{"formula": "perovskite CaTiO3 with 1 Ca replaced by La and 1 Ti by Ga in a supercell of 8 formula units", "case": "SG P1, 1 SQS cell, unstressed", "xc": "r2SCAN+rVV10", "remark": "not checked against measurements", "effective coordination number (ECN) of lanthanum": 8.4, "maximum lanthanum offset with respect to its site in the ideal structure [Å]": 0.15, "mean titanium–ligand distance [Å]": 1.951, "minimum bond length around Ti [Å]": 1.896, "effective coordination number (ECN) of titanium": 5.9, "maximum titanium offset with respect to its site in the ideal structure [Å]": 0.07}
{"formula": "AlN(0001) with 0.75 ML NH2 + 0.25 ML NH3 on the surface Al atoms", "case": "reaction NH2* + Hacac → acac* + NH3 (Hacac = acetylacetone (enol)), in-plane cell area 1.00 nm²", "xc": "optB88-vdW//r2SCAN+rVV10", "remark": "r2SCAN+rVV10 missed its lab check on barriers; from a constrained structure, not a true saddle; the polar slab has an unscreened field", "activation energy Ea referenced to the adsorbed state [eV]": 3.94, "saddle-point energy relative to the isolated reactants [eV]": 3.22}
{"formula": "Cl at the Σ3 (111)[1-10] symmetric tilt grain boundary in fcc Ir", "case": "one solute atom per 0.77 nm²", "xc": "RPBE", "remark": "the same calculation in r2SCAN missed its lab check", "lowest segregation energy, referenced to a substitutional site in bulk Ir (negative values favour segregation) [eV]": -0.16}
{"formula": "beta-Si3N4", "case": "Ag on the Si site, N↑ − N↓ equivalent to 1 μB at q = -2 and 0 μB at q = -3", "xc": "DD-r2SCAN", "remark": "such values missed their lab check", "vertical luminescence energy for conduction-band electron capture, initial defect charge -2 [eV]": 2.55, "vertical defect-to-conduction-band transition energy, initial charge -3 [eV]": 3.90, "vertical emission energy for recombination of a valence band hole with the defect in charge state -3 [eV]": 3.05, "vertical absorption energy for exciting a valence band electron to the defect at charge -2 [eV]": 4.40}
{"formula": "gas-phase dissociation AlMe(OAc)⁺ → Al(OAc)⁺ + CH3", "xc": "ωB97M-V//ωB97X-D3(BJ)", "remark": "not checked against measurements", "fragmentation energy at 0 K [eV]": 3.89}
{"formula": "zinc-blende ZnSe", "case": "Sb on the Se site", "xc": "r2SCAN with HSE06 band edges + a polaron self-interaction correction", "remark": "may be too deep; the host's gap may be too narrow; this method missed its lab check", "(0/-) CTL above the VBM [eV]": 1.11, "(0/-) CTL below the CBM [eV]": 1.31, "experiment": "ZnSe (F-43m): defect level above the valence band 1.3 eV (for Sb, acceptor)"}
{"formula": "Sn_S in free-standing monolayer 1T-HfS2", "xc": "rev-vdW-DF2", "remark": "a shallow level, mostly set by the cell's size; depends on the cell's size; such values missed their lab check", "(2+/+) CTL above the VBM [eV]": 0.65, "(2+/+) CTL below the CBM [eV]": 0.57, "(+2/+1) charge transition level relative to the vacuum level [eV]": -5.87}
{"formula": "rearrangement of adsorbed Ta(NH2)F2 to adsorbed Ta(HF)(NH)F on the N-terminated (10-11) surface of ε-TaN", "xc": "harmonic transition-state theory on optB88-vdW//rev-vdW-DF2", "remark": "the same calculation in rev-vdW-DF2 missed its lab check on barriers", "log10 of the rate constant of the forward reaction in s⁻¹ at 200 °C": -7.8, "log10 of the rate constant of the forward reaction in s⁻¹ at 300 °C": -4.0, "log10 of the rate constant of the forward reaction in s⁻¹ at 400 °C": -1.4, "log10 of the reverse rate constant in s⁻¹ at 300 °C": 8.5}
{"formula": "gaseous Mg(NMe2)⁺", "case": "triplet, cation of: (dimethylamido)magnesium", "xc": "r2SCAN-D4//ωB97X-D3(BJ)", "remark": "a ground state's spin is unsure", "triplet-to-singlet electronic energy change [eV]": 0.27}
{"formula": "gas-phase reaction CuEt → Cu + Et", "xc": "a collision-limit estimate on ωB97M(2)//PBE0-D3(BJ)", "remark": "not checked against measurements", "log₁₀ of the upper-bound high-pressure-limit rate coefficient in s⁻¹ at 200 °C": -8.2, "log₁₀ of the upper-bound high-pressure-limit rate coefficient in s⁻¹ at 300 °C": -3.9, "log₁₀ of the upper-bound high-pressure-limit rate coefficient in s⁻¹ at 400 °C": -0.8}
{"formula": "clean Ru(0001)", "case": "reaction Ru(chd)(CO)3 → Ru(chd)(CO)2* + CO* (Ru(chd)(CO)3 = tricarbonyl(1,3-cyclohexadiene)ruthenium), 1.01 nm² supercell, gas pressure 10 Pa", "xc": "transition-state theory on rev-vdW-DF2//r2SCAN+rVV10", "remark": "this method missed its lab check on sticking probabilities", "activation energy of the reaction from the adsorbed state, from the local Arrhenius slope at 250 °C [eV]": 0.15, "log10 of the rate constant from the adsorbed state in s⁻¹ at 250 °C": 11.6, "base-10 logarithm of the reverse rate coefficient in s⁻¹ at 250 °C": 4.8, "log10 of the fraction of impinging molecules that react at 250 °C": 0.0}
{"formula": "InGaZnO4 in a low-density amorphous state at 5.24 g/cm³", "case": "O atom (bonded to 1 In, 1 Ga and 1 Zn at 1.86 to 2.17 Å), defect-free quenched configuration #4", "xc": "HSE06 on r2SCAN geometries", "remark": "such values missed their lab check; a learned potential made the glass", "nuclear quadrupole coupling constant C_Q of ¹⁷O [MHz]": 6.31}
{"formula": "the Si adatom on Pt-terminated I4/mmm Pt2Si(101)", "case": "ideal cut, lowest-energy termination", "xc": "r2SCAN + transition-state theory with r2SCAN vibrations", "remark": "this method missed its lab check on pure metals' adatoms; this ideal face wouldn't be stable in equilibrium", "decimal logarithm of the defect diffusivity in cm²/s for surface migration along [010] at 300 °C": -5.9, "log₁₀ δD (surface mass transport, cm³/s, 100 °C, along [010], stoichiometric)": -29.3, "log₁₀ δD (surface mass transport, cm³/s, 300 °C, along [010], stoichiometric)": -22.6, "log₁₀ δD (surface mass transport, cm³/s, 400 °C, along [010], stoichiometric)": -20.8}
{"formula": "ZnS", "sg": "P63mc", "case": "inclusion of four cubically stacked layers on (0001), both faces together", "xc": "PBEsol on r2SCAN geometries", "electron potential-energy step across the fault, towards the cation face [eV]": -0.032}
{"formula": "O vacancy near the amorphous SiO2/amorphous InGaZnO4 interface (model 2)", "case": "1.3 Å into the amorphous InGaZnO4 from interface 2, total charge 0, reaction: the O vacancy + H2 → 2 H on its cations", "xc": "DFT (r2SCAN)", "remark": "one path at one site in one model; an end point may not be fully relaxed; more than one step, with one saddle converged; not checked against measurements", "backward barrier [eV]": 1.37}
{"formula": "Gd-doped, O-deficient tetragonal HfO2 (P42/nmc) with Gd on 6.25% of cation sites and compensating vacancies on 1.56% of O sites", "case": "coherent with the (001) plane of the polar phase at +2% biaxial strain, in its own most stable orientation, one SQS supercell (Hf30Gd2O63)", "xc": "r2SCAN+rVV10", "remark": "the tetragonal cell is distorted, and is tetragonal only on average", "mean Gd charge state from Bader partitioning, positive for electron loss [e]": 2.22, "mean Hf charge state from Bader partitioning, positive for electron loss [e]": 2.73, "mean O charge state from Bader partitioning, positive for electron loss [e]": -1.37}